Cu1 Rb1 S1 (P42/m, tetragonal); r2SCAN; total magnetic moment per atom 0.00 Bohr magnetons per atom
Ge9 Mn16 (I4/mmm, tetragonal); r2SCAN; total magnetic moment per atom 0.00 Bohr magnetons per atom
Cr1 Cs1 F3 (I4/mcm, tetragonal); PBE; total magnetic moment per atom 0.00 Bohr magnetons per atom
Hg1 Na2 Pt1 (F-43m, cubic); r2SCAN; total magnetic moment per atom 0.00 Bohr magnetons per atom
B1 H6 Li1 (Fdd2, orthorhombic); HSE06; total magnetic moment per atom 0.00 Bohr magnetons per atom
Br1 Cu1 O4 Pb4 (C2/m, monoclinic); r²SCAN+rVV10; total magnetic moment per atom 0.00 Bohr magnetons per atom
Mn1 Ni1 P1 (P4/nmm, tetragonal); r2SCAN; total magnetic moment per atom 0.00 Bohr magnetons per atom
Pd1 Sn1 Zr1 (P63mc, hexagonal); r2SCAN; total magnetic moment per atom 0.00 Bohr magnetons per atom
LiSbS2 (Pnma); PBE; total magnetic moment per atom 0.00 Bohr magnetons per atom
F3 Li1 Pd1 (R-3, rhombohedral); r²SCAN+rVV10; total magnetic moment per atom 0.00 Bohr magnetons per atom
Na2HfCl6 (P21/c); r²SCAN+rVV10; total magnetic moment per atom 0.00 Bohr magnetons per atom
B1 C2 Cl1 Sr1 (Ama2, orthorhombic); r2SCAN; total magnetic moment per atom 0.00 Bohr magnetons per atom
B3 Li11 Si2 (Cmmm, orthorhombic); PBE; total magnetic moment per atom 0.00 Bohr magnetons per atom
Se2Br3Cl (R3); r²SCAN+D4; total magnetic moment per atom 0.00 Bohr magnetons per atom
C1 Cr1 Hf1 (P4/nmm, tetragonal); r2SCAN; total magnetic moment per atom 0.00 Bohr magnetons per atom
Mn2CoNi (Imm2); r2SCAN; total magnetic moment per atom 0.00 Bohr magnetons per atom